Compound  Space group  Functional  Result
Ag5Al7  Amm2, orthorhombic  HSE12  calculated E_gap 0.00 eV
Ni3AuCu2Bi2  Amm2  GGA-PBEsol  cell volume per atom 15.5 Å3/atom
TiNi5Cu10  Cmmm  MACE-MPA-0 (machine-learned potential)  cell volume per atom 11.9 Å3/atom
CsRbOsCl4Br2  I-4m2, tetragonal  PET-OMat-S (machine-learned potential)  cell volume per atom 32.8 Å3/atom